DFT results

1. low-density amorphous structure of InGaZnO$_{4}$ at 5.53 grams per cubic centimetre, In atom (bonded to 5 O; 2.52 Å from the defect) at interstitial H (charge -1; as a hydroxyl; nearest metals In at 2.5 Å, In at 2.7 Å, Ga at 2.9 Å, In at 3.0 Å and Ga at 3.0 Å): HSE06 on r²SCAN geometries (remark: such values missed their lab check, which had only other elements; a learned potential made the glass; it may ionize in a larger cell; metals trap two of the electrons, and in HSE06 such forms are almost never as stable as charge +1; the sign means little, as η is near 1) ¹¹⁵In NMR quadrupolar coupling parameter C_Q -228 MHz